[PBEsol on r2SCAN geometries] TiSi2 [Cmcm, orthorhombic], Be diffusing by the vacancy mechanism, on Si's site, paired with a vacancy of Si, axes a < c < b (remark: not checked against measurements; activation energies built on it missed their lab check): in-plane migration barrier, (010) plane = 0.96 eV, upper-bound activation energy for migration in three dimensions = 1.73 eV, highest transition-state energy among the impurity hops, referenced to the ground-state impurity–vacancy complex = 0.96 eV
[RPBE] diffusion of the interstitial B along the Σ9 (221)[1-10] symmetric tilt grain boundary in CsCl-type NiAl (remark: not checked against measurements; some host atoms leave their sites in the lowest form): activation energy for migration along [1-10] = 0.64 eV, activation energy for migration along [11-4] = 1.02 eV, lowest-direction migration energy relative to bulk = 0.47 eV, migration barrier in the easiest direction minus the bulk's, plus the segregation energy = -1.19 eV
[optB86b-vdW on r2SCAN geometries] Ni2Al3 [P-3m1], Zn migration by the vacancy mechanism, on Ni's site, paired with a vacancy of Ni (remark: not checked against measurements; an upper bound; activation energies built on it missed their lab check): in-plane migration barrier, (001) plane = 2.72 eV, upper-bound activation energy for migration in three dimensions = 2.76 eV, highest transition-state energy among the impurity hops, referenced to the ground-state impurity–vacancy complex = 1.46 eV
[PBEsol] cubic BAs, Pt diffusing interstitially, path: the lowest for long-range travel, charge 0 (remark: not checked against measurements): activation energy for migration = 1.24 eV, ΔVm (> 0 if the migration barrier rises under compression) = 5.5 Å3, strain derivative of the migration barrier for biaxial strain in the (001) plane (tensile positive), minimum over orientations = -105 meV/%, rate of change of the diffusion barrier with equibiaxial tensile strain in the (001) plane, highest value over orientations = -6 meV/%, lowest (signed) strain coefficient of the migration energy among orientations, under uniaxial tension along [110] = -97 meV/%, (∂Em/∂ε)_max over orientations, uniaxial stress along [110], tension positive = 91 meV/%
[PBEsol on r2SCAN geometries] IrO2 [P42/mnm, tetragonal], Mo diffusing interstitially (remark: not checked against measurements): Em along [001] = 0.53 eV, migration barrier in all three dimensions = 1.16 eV, highest saddle-point energy along the Mo diffusion path relative to bulk Mo = 3.12 eV
[PBEsol on r2SCAN geometries] VN [P-6m2, hexagonal], Pd diffusing interstitially (remark: not checked against measurements): migration barrier in all three dimensions = 1.11 eV, highest saddle-point energy along the Pd diffusion path relative to bulk Pd = 14.31 eV, ΔE (true interstitial − most stable form, on a host atom's site) = 0.39 eV, migration barrier for purely interstitial diffusion, without occupying a host lattice site = 1.77 eV
[PBEsol on r2SCAN geometries] RuSi [Pm-3m, cubic], Os diffusing interstitially (remark: not checked against measurements): migration barrier in all three dimensions = 0.92 eV, highest saddle-point energy along the Os diffusion path relative to bulk Os = 8.83 eV, ΔE (true interstitial − most stable form, on a host atom's site) = 0.29 eV, migration barrier for purely interstitial diffusion, without occupying a host lattice site = 0.64 eV
[optB86b-vdW on r2SCAN geometries] Ti2CN [I41/amd, tetragonal], Ti-vacancy-assisted migration of Ti-site Ir, an ordered alloy (remark: not checked against measurements; activation energies built on it missed their lab check): migration barrier in all three dimensions = 4.16 eV, highest transition-state energy among the impurity hops, referenced to the ground-state impurity–vacancy complex = 2.87 eV
[PBEsol] InP, Sb diffusing interstitially, path: the lowest for long-range travel, charge +1: activation energy for migration = 0.89 eV
[PBEsol on r2SCAN geometries] Mo3Si [Pm-3n, cubic], La diffusing by the vacancy mechanism, on Mo's site, paired with a vacancy of Mo (remark: not checked against measurements; activation energies built on it missed their lab check): Em along [010] = 4.85 eV, upper-bound activation energy for migration in three dimensions = 5.22 eV, highest transition-state energy among the impurity hops, referenced to the ground-state impurity–vacancy complex = 4.85 eV
[PBEsol] diffusion of the O vacancy along the (100) twin boundary in monoclinic ZrO2, charge +2 (remark: the same calculation in r2SCAN missed its lab check; no finite-size charge correction): activation energy for migration along [010] = 0.82 eV, activation energy for migration along [001] = 0.69 eV, lowest-direction migration energy relative to bulk = 0.01 eV
[RPBE on r2SCAN geometries] AlTi2N [P63/mmc, hexagonal], Ga diffusing by the vacancy mechanism, on Al's site, paired with a vacancy of Al (remark: not checked against measurements; activation energies built on it missed their lab check): in-plane migration barrier, (001) plane = 0.70 eV, highest transition-state energy among the impurity hops, referenced to the ground-state impurity–vacancy complex = 0.61 eV
[r²SCAN] Ta5N6 [P63/mcm, hexagonal], Ge diffusing interstitially (remark: not checked against measurements; the ideal crystal is unstable in this method; a lower path may be missing; may be a little too low, as the path may rely on the cell's periodic images): in-plane migration barrier, (001) plane = 3.05 eV, upper-bound activation energy for migration in three dimensions = 6.72 eV, highest saddle-point energy along the Ge diffusion path relative to bulk Ge = 7.95 eV
[PBEsol on r2SCAN geometries] Al2Pt [Fm-3m, cubic], La diffusing by the vacancy mechanism, on Al's site, paired with a vacancy of Al (remark: not checked against measurements; activation energies built on it missed their lab check): migration barrier in all three dimensions = 1.56 eV
[optB86b-vdW on r2SCAN geometries] NiSi2 [Fm-3m, cubic], Hf diffusing by the vacancy mechanism, on Ni's site, paired with a vacancy of Ni (remark: not checked against measurements; activation energies built on it missed their lab check): migration barrier in all three dimensions = 2.87 eV, highest transition-state energy among the impurity hops, referenced to the ground-state impurity–vacancy complex = 2.87 eV
[r²SCAN] TaSi2 [P6222, hexagonal], vanadium diffusing by the vacancy mechanism, on Ta's site, paired with a vacancy of Ta (remark: not checked against measurements; an upper bound; activation energies built on it missed their lab check): migration barrier in all three dimensions = 5.73 eV, highest transition-state energy among the impurity hops, referenced to the ground-state impurity–vacancy complex = 5.48 eV
[RPBE on r2SCAN geometries] NbSi2 [P6222, hexagonal], Ir diffusing by the vacancy mechanism, on Si's site, paired with a vacancy of Si (remark: not checked against measurements; activation energies built on it missed their lab check): Em along [001] = 1.03 eV, upper-bound activation energy for migration in three dimensions = 1.25 eV, highest transition-state energy among the impurity hops, referenced to the ground-state impurity–vacancy complex = 1.03 eV
[PBEsol on r2SCAN geometries] AlMo3 [Pm-3n, cubic], Mg diffusing by the vacancy mechanism, on Mo's site, paired with a vacancy of Mo (remark: not checked against measurements; an upper bound; activation energies built on it missed their lab check): Em along [010] = 3.85 eV, upper-bound activation energy for migration in three dimensions = 4.14 eV, highest transition-state energy among the impurity hops, referenced to the ground-state impurity–vacancy complex = 2.47 eV
[RPBE on r2SCAN geometries] NbAl3 [I4/mmm], Au migration by the vacancy mechanism, on Al's site, paired with a vacancy of Al (remark: not checked against measurements; activation energies built on it missed their lab check): in-plane migration barrier, (001) plane = 1.47 eV, upper-bound activation energy for migration in three dimensions = 1.67 eV, highest transition-state energy among the impurity hops, referenced to the ground-state impurity–vacancy complex = 1.47 eV
[PBEsol on r2SCAN geometries] IrSi [Pnma], Ta migration by the interstitial mechanism, axes b < a < c (remark: not checked against measurements): Em along [010] = 1.57 eV, in-plane migration barrier, (100) plane = 1.95 eV, migration barrier in all three dimensions = 1.95 eV, highest saddle-point energy along the Ta diffusion path relative to bulk Ta = 3.96 eV, ΔE (true interstitial − most stable form, on a host atom's site) = 1.08 eV, migration barrier for purely interstitial diffusion, without occupying a host lattice site = 0.81 eV
[r²SCAN] Ti2N [P42/mnm, tetragonal], Ga diffusing interstitially (remark: not checked against measurements): Em along [001] = 0.07 eV, migration barrier in all three dimensions = 2.33 eV, highest saddle-point energy along the Ga diffusion path relative to bulk Ga = 4.01 eV
[PBEsol] diffusion of the Al self-interstitial along the coincidence interface of Al3Sc(111) with Ru(0001), matched at 3:13 surface cells, rotated by 16.1°, Ru strained by 2.7% and 2.7% (remark: the same calculation in r2SCAN missed its lab check; an idealized interface; may depend on the cell's width; metastable, as the host can rebuild around the defect): activation energy for migration along [10-1] = 1.07 eV, activation energy for migration along [-12-1] = 1.07 eV, lowest-direction migration energy relative to bulk = 1.04 eV, migration barrier in the easiest direction minus the bulk's, plus the segregation energy = -0.61 eV
[r²SCAN] Mo2C [Pbcn, orthorhombic], Si diffusing interstitially, axes a < c < b (remark: not checked against measurements): Em along [001] = 1.53 eV, in-plane migration barrier, (010) plane = 2.35 eV, migration barrier in all three dimensions = 2.50 eV, highest saddle-point energy along the Si diffusion path relative to bulk Si = 5.12 eV
[RPBE] V_Si on the Si-terminated (001) surface of ThSi2-type LaSi2, ideal cut, lowest-energy termination (remark: the same calculation in r2SCAN missed its lab check on pure metals' adatoms; its lowest form is 2 × Si vacancy plus Si adatom; uses lower magnetic states in which it wasn't relaxed; this ideal face wouldn't be stable in equilibrium): diffusion barrier along the slower of two orthogonal surface directions = 1.16 eV, migration barrier counted from the lowest metastable state on its path (along the slower of two perpendicular surface axes) = 0.90 eV, migration barrier Em along the faster of two orthogonal in-plane axes = 1.16 eV, migration barrier counted from the lowest metastable state on its path (along the faster of two perpendicular surface axes) = 0.90 eV
[optB86b-vdW on r2SCAN geometries] NbC [Fm-3m, cubic], Ti diffusing by the vacancy mechanism, on Nb's site, paired with a vacancy of Nb (remark: not checked against measurements; activation energies built on it missed their lab check): migration barrier in all three dimensions = 5.09 eV, highest transition-state energy among the impurity hops, referenced to the ground-state impurity–vacancy complex = 4.46 eV
[RPBE on r2SCAN geometries] V2AlC [P63/mmc], Os migration by the vacancy mechanism, on Al's site, paired with a vacancy of Al (remark: not checked against measurements; activation energies built on it missed their lab check): in-plane migration barrier, (001) plane = 1.24 eV, highest transition-state energy among the impurity hops, referenced to the ground-state impurity–vacancy complex = 1.24 eV
[RPBE on r2SCAN geometries] AlIr [Pm-3m, cubic], Zr diffusing by the vacancy mechanism, on Al's site, paired with a vacancy of Al (remark: not checked against measurements; activation energies built on it missed their lab check): migration barrier in all three dimensions = 2.88 eV, highest transition-state energy among the impurity hops, referenced to the ground-state impurity–vacancy complex = 2.88 eV
[optB86b-vdW on r2SCAN geometries] ZrSi2 [Cmcm, orthorhombic], Cd diffusing interstitially, axes c < a < b (remark: not checked against measurements): Em along [001] = 1.05 eV, in-plane migration barrier, (010) plane = 1.08 eV, upper-bound activation energy for migration in three dimensions = 3.33 eV, highest saddle-point energy along the Cd diffusion path relative to bulk Cd = 4.88 eV
[PBEsol] migration of interstitial B along the Σ5 (310) symmetric tilt grain boundary about [001] in CsCl-structured RhAl (remark: not checked against measurements): activation energy for migration along [001] = 1.02 eV, activation energy for migration along [1-30] = 3.27 eV, lowest-direction migration energy relative to bulk = 0.46 eV, migration barrier in the easiest direction minus the bulk's, plus the segregation energy = -4.10 eV
[RPBE on r2SCAN geometries] TiSi [Pnma, orthorhombic], Ga diffusing by the vacancy mechanism, on Si's site, paired with a vacancy of Si, axes b < c < a (remark: not checked against measurements; activation energies built on it missed their lab check): Em along [100] = 2.71 eV, upper-bound activation energy for migration in three dimensions = 2.84 eV, highest transition-state energy among the impurity hops, referenced to the ground-state impurity–vacancy complex = 2.58 eV
[DD-PBE0] diffusion of the pair of substitutional Ge and a vacancy on Si sites along the Σ13 (510)[001] symmetric tilt grain boundary in diamond-cubic Si, charge 0 (remark: not checked against measurements): activation energy for migration along [001] = 2.07 eV, activation energy for migration along [1-50] = 2.27 eV, lowest-direction migration energy relative to bulk = 1.50 eV, migration barrier in the easiest direction minus the bulk's, plus the segregation energy = -0.03 eV
[r²SCAN] zinc-blende ZnS [F-43m], Mn migration by the interstitial mechanism, path: the lowest for long-range travel, charge +2 (remark: not checked against measurements): activation energy for migration = 0.82 eV, ΔVm (> 0 if the migration barrier rises under compression) = 1.7 Å3, slope of migration energy vs. tensile biaxial strain in the (001) plane = -7 meV/%, lowest (signed) strain coefficient of the migration energy among orientations, under uniaxial tension along [110] = -15 meV/%, (∂Em/∂ε)_max over orientations, uniaxial stress along [110], tension positive = 8 meV/%